formula, case, method, remark, apparent barrier (transition state vs. separated reactants) [eV], "ΔE_TS = E_TS(with inhibitor) − E_TS(without inhibitor), best site on each surface [eV]"
bare TiN(100), "reaction Mo(CO)6 → Mo(CO)5* + CO* at a full inhibitor layer of 1-hexyne (bound by BuCCH → C6H9* + ½ H2; 5.6 per nm²), 1.78 nm² cell", rev-vdW-DF2//r2SCAN+rVV10, "not checked against measurements; from a constrained structure, not a true saddle; the inhibitors move aside, over an unknown barrier", 4.01, 4.58